Simulation summary

[RPBE//r2SCAN+rVV10] α-AlF3(11-20) surface, reaction Al* + F* + SiH4(g) → AlH* + SiH3F(g) at a top Al atom (originally bonded to 5 F), periodic surface cell, 1.39 nm² in area (remark: not checked against measurements): ΔE_uptake of the ligand = 0.53 eV